Simulation summary

1. Pt2La8Se2TeS3 in C2/m: PET-OMAD-S (machine-learned potential) average volume per atom 27 Å³ per atom